Task: estimate the hybrid DFT (HSE06) result for the (11-20) surface of InAl3PAs3 in P3m1 (4.0 Å film).
Answer: electron affinity (EA) 3.46 eV

Q: What does HISS+SOC give for a sheet of RhSbSe4 in C2/m (2 layers)?
A: The electron affinity (EA) is 5.05 eV.